Calculated properties

We ran r²SCAN+rVV10 with HSE06 band edges on the cubic BaO(100)/loellingite FeAs2(010) heterojunction, lattice match 2 and found that its valence-band edge of BaO above that of FeAs2 is 0.183 eV and its conduction-band edge of BaO above that of FeAs2 is 2.09 eV.

When rutile IrO2(110)/cubic BaZrO3(100) is calculated with r²SCAN+rVV10 with HSE06 band edges (remark: this method failed a lab check: a barrier's change between two metals on one substrate), the Ec − EF at the interface is 2.68 eV and the EF − Ev at the interface is 2.00 eV.